A sheet of CdSMoO6 was studied in LDA, where its EA equals 6.15 eV.

Within HSE06@PBE, a sheet of SnSe2 (+2.4% uniaxial strain in its plane, at right angles to a shortest lattice vector, other dimensions held) is found to have an EA of 5.22 eV.

Within PW91, a sheet of GaS (+1.6% uniaxial strain along a shortest lattice vector) is found to have an EA of 4.22 eV.

Within PW91, a 2D form of Ge2BiSb3Te8 (ε_biax = +0.75% in plane) (remark: doubtful) is found to have an EA of 4.41 eV.

Within RPBE, a sheet of YOCl (on the lattice of BiOCl) is found to have an EA of 2.51 eV.

Within HSE06@PBE, a 2D form of ZnGeCl6 is found to have an EA of 4.66 eV.

Within WC, a 2D form of ScBiTe3 (remark: doubtful) is found to have an EA of 3.95 eV.

A 2D form of antimony trisulfide (Sb2S3) (ε_biax = +0.8% in plane) was studied in PBE, where its EA equals 4.48 eV.

Within HSE06, a 2D form of molybdenum disulfide (MoS2) is found to have an EA of 4.00 eV.

Within r²SCAN, a 2D form of WSSe (remark: doubtful) is found to have an EA of 3.96 eV.

A sheet of Sn2CO2 was studied in PBE, where its EA equals 6.12 eV.

Within PBE, a 2D form of ordered Mo0.5W0.5Se2 is found to have an EA of 5.02 eV.

A 2D form of ordered WSe1.5S0.5 was studied in PBE (remark: doubtful), where its EA equals 3.78 eV.

Within HSE06, a 2D form of HfSeTe is found to have an EA of 4.64 eV.

A sheet of SnTe was studied in HSE06@PBE, where its EA equals 3.11 eV.

A 2D form of In6Se5S was studied in PBE (remark: doubtful), where its EA equals 4.45 eV.

Within HSE06, a 2D form of Sn4S2SeTe is found to have an EA of 3.11 eV.

Within LDA, a sheet of BN (-2.4% uniaxial strain along a shortest lattice vector) is found to have an EA of 1.45 eV.

Within vdW-DF-C09, a 2D form of GeSc2Se4 (ε_biax = -0.75% in plane) (remark: doubtful) is found to have an EA of 4.99 eV.

A sheet of TlGaTe2 was studied in HSE06 (remark: doubtful), where its EA equals 4.30 eV.

Within WC, a sheet of Al2SeS (on the lattice of Ga2SeS) is found to have an EA of 4.08 eV.

A 2D form of SnTiZrS6 was studied in PBE, where its EA equals 5.55 eV.

Within optB88-vdW, a 2D form of antimony telluride (Sb2Te3) is found to have an EA of 4.45 eV.

A 2D form of diphosphorus triselenide (P2Se3) (ΔL/L0 = +2% along the in-plane direction orthogonal to a shortest lattice vector, other dimensions clamped) was studied in r²SCAN, where its EA equals 3.56 eV.

Within HSE06@PBE, a 2D form of GeSb2Se2Te2 (uniaxial ε = -0.75% along the shortest lattice translation) (remark: doubtful) is found to have an EA of 5.26 eV.

A 2D form of H2ZnO2 was studied in PBEsol, where its EA equals 1.51 eV.

Within HSE06@PBE, a 2D form of MoSeTe (remark: doubtful) is found to have an EA of 3.76 eV.

Within r²SCAN, a 2D form of Bi2CdTe4 is found to have an EA of 4.38 eV.

Within r2SCAN+rVV10, a 2D form of BiSb3Se4Te2 is found to have an EA of 4.77 eV.

A 2D form of germanium monosulfide (GeS) was studied in PW91+SOC, where its EA equals 3.42 eV.

A 2D form of ordered Mo0.25W0.75Se2 was studied in r²SCAN, where its EA equals 3.80 eV.

A 2D form of tungsten disulfide (WS2) was studied in PBE, where its EA equals 3.78 eV.